Simulation summary

Zn₈MgSc₃ (P3m1) by r2SCAN -> Sc 3d projected DOS at the Fermi level (states/eV per Sc atom) 1.30, Zn 3d projected DOS at the Fermi level (states/eV per Zn atom) 0.012
Al₁₁IrSr (C2/m) by r2SCAN -> Sr 4d projected DOS at the Fermi level (states/eV per Sr atom) 0.31, Ir 5d projected DOS at the Fermi level (states/eV per Ir atom) 0.35, Al 3p projected DOS at the Fermi level (states/eV per Al atom) 0.23